Calculated properties

## Hf₈C₃N₄ (space group #12)
r2SCAN meta-GGA results
shear modulus: 174 GPa
modulus of elasticity: 422 GPa

## Sr2Rh3Cu (space group R-3m)
r2SCAN meta-GGA results
shear modulus: 39 GPa
modulus of elasticity: 104 GPa

## Ba₄Sb₃ (space group #220)
r2SCAN+rVV10 results
shear modulus: 15 GPa
modulus of elasticity: 39 GPa

## AgMo₇Se₁₆ (space group #8)
r2SCAN+rVV10 results
shear modulus: 26 GPa
modulus of elasticity: 66 GPa

## Ti₃SnO₈ (space group #71)
r2SCAN meta-GGA results
shear modulus: 110 GPa
modulus of elasticity: 285 GPa

## ScAgIn₂ (space group #123)
DFT (PBEsol) results
shear modulus: 39 GPa
modulus of elasticity: 100 GPa

## Ca₄Pd₄Si₃ (space group #15)
r2SCAN meta-GGA results
shear modulus: 37 GPa
modulus of elasticity: 96 GPa

## ScAsTe (space group #129)
r2SCAN meta-GGA results
shear modulus: 34 GPa
modulus of elasticity: 87 GPa

## Ho2IrGa3 (space group Cm)
r2SCAN meta-GGA results
shear modulus: 47 GPa
modulus of elasticity: 122 GPa

## Y₅S₄ (space group #87)
DFT (PBEsol) results
shear modulus: 47 GPa
modulus of elasticity: 120 GPa

## In₃Ga₅O₁₂ (space group #8)
r2SCAN meta-GGA results
shear modulus: 62 GPa
modulus of elasticity: 165 GPa

## SnGe₃ (space group #115)
r2SCAN meta-GGA results
shear modulus: 43 GPa
modulus of elasticity: 104 GPa

## Suzuki-type Na₆MgCl₈
r2SCAN+rVV10 results
shear modulus: 16 GPa
modulus of elasticity: 40 GPa

## Nb₅W₃ (space group #166)
r2SCAN meta-GGA results
shear modulus: 59 GPa
modulus of elasticity: 163 GPa

## Rb₂Au₃ (space group #71)
r2SCAN meta-GGA results
shear modulus: 16 GPa
modulus of elasticity: 41 GPa

## Cu₂GeTe₃ (space group #44)
r2SCAN meta-GGA results
shear modulus: 25 GPa
modulus of elasticity: 66 GPa

## Li2O (space group Pnma)
r2SCAN meta-GGA results
shear modulus: 51 GPa
modulus of elasticity: 126 GPa
measured: Li2O (Fm-3m): Young's modulus = 140 GPa (ceramic)

## RhSi₃₁B₁₆P₁₆ (space group #5)
r2SCAN meta-GGA results
shear modulus: 95 GPa
modulus of elasticity: 228 GPa

## PtGaSn (space group #216)
r2SCAN meta-GGA results
shear modulus: 28 GPa
modulus of elasticity: 78 GPa

## Nb3Al2C (space group P4132)
DFT (PBEsol) results
shear modulus: 122 GPa
modulus of elasticity: 304 GPa

## KBaMg₂Si₂ (space group #99)
r2SCAN meta-GGA results
shear modulus: 19 GPa
modulus of elasticity: 47 GPa

## MnCo6Al5 (space group P-3m1)
r2SCAN meta-GGA results
shear modulus: 112 GPa
modulus of elasticity: 280 GPa

## Ba₂SrTeO₆ (space group #225)
r2SCAN meta-GGA results
shear modulus: 54 GPa
modulus of elasticity: 139 GPa

## NiRh2Zn3 (space group P-3m1)
r2SCAN+rVV10 results
shear modulus: 77 GPa
modulus of elasticity: 205 GPa

## Sc₃Te₂Se₂ (space group #12)
r2SCAN+rVV10 results
shear modulus: 37 GPa
modulus of elasticity: 92 GPa

## ThFeAsN (space group #129)
r2SCAN meta-GGA results
shear modulus: 50 GPa
modulus of elasticity: 126 GPa

## Cu₃MgFe₂O₈ (space group #12)
r2SCAN+U results
shear modulus: 69 GPa
modulus of elasticity: 185 GPa

## Ca₃Fe₁₂Ti₁₆VO₄₈ (space group #146)
r2SCAN+U results
shear modulus: 102 GPa
modulus of elasticity: 263 GPa

## MgAuZn (space group Pnma)
r2SCAN+rVV10 results
shear modulus: 17 GPa
modulus of elasticity: 47 GPa

## Ti3CBi (space group Cmcm)
r2SCAN+rVV10 results
shear modulus: 60 GPa
modulus of elasticity: 156 GPa

## La₄Ir₂I (space group #166)
r2SCAN+rVV10 results
shear modulus: 16 GPa
modulus of elasticity: 41 GPa

## PdB2O4 (space group I-42d)
r2SCAN meta-GGA results
shear modulus: 119 GPa
modulus of elasticity: 299 GPa